Simulation summary

When an O atom (bonded to 1 In and 2 Ga; to 2 In and 2 Ga without the defect; 3.36 Å from the defect) at an O vacancy holding one H (charge -1; as H on metal; the missing O was bonded to 3 In and 1 Zn; nearest metals In at 1.7 Å, Zn at 1.7 Å, In at 2.1 Å, In at 2.5 Å and Ga at 3.6 Å) in amorphous form of InGaZnO₄ is calculated with r²SCAN (remark: such values missed their lab check; a learned potential made the glass; it may ionize in a larger cell; metals trap two of the electrons, and in HSE06 such forms are almost never as stable as charge +1), the quadrupole coupling C_Q of ¹⁷O is -3.30 MHz and the field-gradient asymmetry η is 0.52. We ran r²SCAN on an O atom (bonded to 1 Ga and 3 Zn; 2.68 Å from the defect) at an O vacancy holding two H (charge 0; as two H on metals; the missing O was bonded to 2 Ga and 2 Zn; nearest metals Zn at 1.7 Å, Ga at 2.0 Å, Ga at 2.2 Å, Zn at 2.4 Å and Zn at 3.5 Å) in a-Ga-Zn-O (cation ratio Ga:Zn = 2:1) (remark: such values missed their lab check; a learned potential made the glass) and found that its quadrupole coupling C_Q of ¹⁷O is 1.87 MHz and its field-gradient asymmetry η is 0.54. When an O atom (bonded to 2 In and 1 Ga; 3.18 Å from the defect) at an O vacancy holding one H (charge +1; as H on metal; the missing O was bonded to 1 In and 2 Ga; nearest metals Ga at 1.7 Å, In at 2.2 Å, Ga at 2.4 Å, In at 3.2 Å and Ga at 3.6 Å) in a-In-Ga-O (cation ratio In:Ga = 1:2) is calculated with LAK on r2SCAN geometries (remark: such values missed their lab check; a learned potential made the glass), the quadrupole coupling C_Q of ¹⁷O is 4.86 MHz. When an O atom (bonded to 2 In and 2 Zn; 3.77 Å from the defect) at an O vacancy (charge +2; the missing O was bonded to 1 In and 3 Zn; nearest metals Zn at 1.8 Å, Zn at 2.0 Å, Zn at 2.2 Å, In at 2.4 Å and Ga at 3.5 Å) in amorphous In-Ga-Zn oxide (In:Ga:Zn = 1:1:4) is calculated with LAK on r2SCAN geometries (remark: such values missed their lab check; a learned potential made the glass), the quadrupole coupling C_Q of ¹⁷O is 2.35 MHz.